Calculated properties

We ran r²SCAN+rVV10 on tetragonal Ca₂Sr₂As₂O (I4/mmm, tetragonal) (T = 600 K) and found that its lattice thermal conductivity (a) is 2.2 W/(m K), its lattice thermal conductivity (b) is 2.2 W/(m K) and its lattice thermal conductivity (c) is 1.6 W/(m K).

When electrons as charge carriers in rhombohedral RbBrO₃ (R3m, rhombohedral) is calculated with r²SCAN+SOC, the Seebeck coefficient at 600 K (doping 1e+18 per cm³) is -589 μV/K, the Seebeck coefficient at 600 K (doping 1e+19 per cm³) is -393 μV/K, the Seebeck coefficient at 600 K (doping 1e+20 per cm³) is -213 μV/K and the Seebeck coefficient at 600 K (doping 1e+21 per cm³) is -95 μV/K.